At the r²SCAN+rVV10 level, a free-standing (101) slab of polar orthorhombic (Pca21) ZrO₂ with 8 cation layers (polar axis ∥ c, double-sided NH₃ adsorption at 1 per 37 Å² per face) (remark: not checked against measurements; it may have no barrier to the lower form; only metastable) shows an average cation–NH₂ bond length for 2-fold coordinated NH₂ on the positive polar surface of 2.33 angstrom, an average Bader charge of NH₂ coordinated to 2 cations on the positively polarized surface of -0.62 e, an average bond length of 3-fold coordinated O at the positive polar surface of 2.13 angstrom, a mean Bader charge of 3-coordinate oxygen at the positively polarised face of -1.31 e, a mean bond length ⟨d⟩ between OH and its 1 cation neighbour on the face with positive bound charge of 1.99 angstrom and an average QTAIM charge of OH with 1 cation neighbor at the surface with positive polarization charge of -0.68 e.